{"formula": "Si2CGe", "sg": "Pmc2_1", "case": "point defect Al_Si (site 1 of 4), site fraction 1/16", "xc": "r2SCAN", "lattice parameter a [Å]": 3.386, "unit-cell parameter b [Å]": 6.166, "cell length c [Å]": 11.52, "mean distance between the dopant and its 2 nearest neighbours [Å]": 2.033, "relative variation of the volume per atom [%]": 0.033}
{"formula": "Sr3Au4Al2", "sg": "C2/m", "case": "(010) face, film thickness 9.1 Å", "xc": "PBEsol", "γ_surf [J m-2]": 0.90}